## the Σ81 (778)[1-10] symmetric tilt grain boundary in bcc W
PBEsol + SOC + Landauer transport results
remark: the same calculation in r2SCAN missed its lab check
areal resistance: 1.32 fΩ m²
1 − T̄ (T̄ = mean electron transmission probability): 51.1 %
specific Landauer conductance (per unit area): 0.3874 ×10¹⁵ S/m²

## the asymmetric 51.7° grain boundary (6 -8 5)/(2 0 -1) (Σ25) in fcc Ir
PBEsol + SOC + Landauer transport results
remark: the same calculation in r2SCAN missed its lab check
areal resistance: 0.629 fΩ m²
mean electron reflection probability for incidence from the (6 $\bar{8}$ 5) grain: 53.3 %
mean electron reflection probability for incidence from the (2 0 $\bar{1}$) grain: 55.7 %
specific Landauer conductance (per unit area): 0.8668 ×10¹⁵ S/m²